1. SrPd₂Sb₂ in P2₁/m, monoclinic: r²SCAN hyperbolic spectral bandwidth Δ(ħω) 0.00 eV, average interband ε₂ between 800 and 2500 nm 35